Simulation summary

unmodified aluminum (111), ordered monolayer of the thiol C18H38S (R-SH → RS* + ½ H2, R = octadecyl), 4.15 molecules per nm², 2 per cell by optB88-vdW on rev-vdW-DF2 geometries (remark: not checked against measurements; noisy by about 0.05 eV) → work function of the uncoated surface 4.21 eV
unmodified platinum (111), ordered monolayer of the carboxylic acid C9H18O2 (R-COOH → RCOO* + ½ H2, R = octyl), 3.75 molecules per nm², 1 per cell by optB88-vdW on rev-vdW-DF2 geometries (remark: not checked against measurements; noisy by about 0.05 eV) → work function of the uncoated surface 6.00 eV
clean RuO₂(110) surface, ordered monolayer of the thiol C6H6S (R-SH → RS* + H*, R = phenyl, H* on a surface anion), 5.1 molecules per nm², 2 per cell by optB88-vdW on rev-vdW-DF2 geometries (remark: not checked against measurements; r2SCAN+rVV10's magnetism here may be an artefact; noisy by about 0.05 eV) → work function of the uncoated surface 5.75 eV